Calculated properties

BiCo (P6₃/mmc, no. 194) | PET-OMat-S (machine-learned potential) | average volume per atom: 19.0 Å³ per atom